Task: estimate the r²SCAN on HSE06 geometries result for the complex formed by a zinc substitutional and a chromium interstitial defect in diamond cubic Si (charge +1, spin 3/2, about C3v symmetry, nucleus: Si with 3 Si at 2.36 Å, 1 Zn at 2.55 Å and 1 Cr at 2.61 Å, 2.61 Å from the atom with the most spin, mean of 3 alike) (remark: may be spin-contaminated; the isotropic part lacks core polarization).
Answer: isotropic ²⁹Si hyperfine coupling a 22.7 MHz and axial ²⁹Si hyperfine coupling b (A∥ = a + 2b) 4.95 MHz

Q: What does RPBE//r²SCAN+rVV10 give for the reaction H(surface) + HBr(g) → Br(surface) + H2(g) on H-capped 4H-SiC(0001) with 1.0 H per nm² swapped for Br (one H on every top Si before exchange) (0.98 nm² surface cell) (remark: r2SCAN+rVV10 missed its lab check on metals; on the hexagonally stacked one of this polytype's two terraces)?
A: The mean reaction energy (from zero up to this coverage) is -0.56 eV.

Task: estimate the r²SCAN+rVV10 result for the reaction O-SiMe2Cl* + H2O → O-SiMe2(OH)* + HCl (co-reactant's ligand exchange; following O-H* + SiMe2Cl2 → O-SiMe2Cl* + HCl; the grafted Si is bonded to one O of the surface) on a-SiO2 slab with a surface OH concentration of 4.1 per nm² (1.45 nm² supercell) (remark: one patch of a glass that a learned potential made).
Answer: Si-O distance at the transition state (a bond that the reaction forms) 2.02 Å, H-O distance at the transition state (a bond that the reaction forms) 1.77 Å, H-Cl distance at the transition state (a bond that the reaction forms) 2.09 Å, O-H distance at the transition state (a bond that the reaction breaks, shorter of two) 0.98 Å, O-H distance at the transition state (a bond that the reaction breaks, longer of two) 0.98 Å and Si-Cl distance at the transition state (a bond that the reaction breaks) 2.26 Å

Q: What does r2SCAN give for Ge solute at the Σ9(114)[1-10] STGB in fcc Rh (solute on the Rh site 1.1 Å away from the interface plane, boundary area of 1.23 nm² per solute atom) (remark: this method missed its lab check)?
A: The segregation energy from a substitutional site in bulk Rh (negative if bound) is -0.26 eV.

Task: estimate the r²SCAN+rVV10 result for a suspended 5-cation-layer-thick membrane cut parallel to the (011) plane of polar orthorhombic HfO2 (Pmn2_1) (indexed on a 3.4 × 5.1 × 3.8 Å cell, with 2 × (O replaced by 2 F) on each face per 43 Å² cell, faces named by its polarization as cut) (remark: not checked against measurements; the film left that phase as it relaxed, and what it became depends on the search).
Answer: mean bond length in cation layer 1 (counted from the polarization's positive face) 2.111 Å, mean bond length in cation layer 2 (counted from the polarization's positive face) 2.127 Å, mean bond length in cation layer 3 (counted from the polarization's positive face) 2.126 Å, mean bond length in cation layer 4 (counted from the polarization's positive face) 2.127 Å and mean bond length in cation layer 5 (counted from the polarization's positive face) 2.111 Å

Task: estimate the PBEsol result for the band of the C-C stretch of CH3 bonded to C (2 modes per cell) at the reacting site after the step ZnEt* → Zn* + Et* (earlier: ZnEt2 dissociates at its bond to Et) on Ir(111) with no preadsorbed species (cell area 1.0 nm²) (remark: the product may have lower forms).
Answer: mean length of the stretching bonds 1.509 Å

Q: What does rev-vdW-DF2 give for solid Fe(C9H15O2)3 (C9H15O2 has SMILES CCCCC(C(C)=O)=C(C)[O-]) (molecular solid, space group: P-1, formula units per primitive cell: 2, packing: hypothetical, from the Co analog) (remark: this method missed its lab check on differences between like compounds; this functional's sublimation energies depend on the pseudopotentials)?
A: The static sublimation energy (no vibrations) is 195.1 kJ/mol, the sublimation enthalpy at 298 K (estimated as the static energy minus 2RT) is 190.1 kJ/mol, the energy to separate the crystal into unrelaxed molecules is 221.4 kJ/mol and the energy change of a free molecule on relaxing from its shape in the crystal is -26.3 kJ/mol.

Task: estimate the r2SCAN result for an O atom (of a hydroxyl; neighbours Ga at 2.00 Å (which has 5 O), Ga at 2.14 Å (6 O), In at 2.32 Å (5 O); H at 0.987 Å; 0.99 Å from the defect) at interstitial H (charge -1; as a hydroxyl; nearest metals Ga at 2.5 Å, Ga at 2.5 Å, Ga at 2.5 Å, Ga at 2.6 Å and In at 2.8 Å) in non-crystalline In-Ga oxide of metal composition In:Ga = 1:2 (remark: not checked against measurements; a learned potential made the glass; metals trap two of the electrons, and in HSE06 such forms are almost never as stable as charge +1; includes a lasting rearrangement of the glass; without the cell's charged background, about 0.2 eV higher per unit of positive charge; with the core hole its sign may differ).
Answer: initial-state O 1s binding-energy shift (relative to its element's mean in the defect-free film) 0.18 eV and initial-state O 1s binding-energy shift (relative to the same atom without the defect) 0.13 eV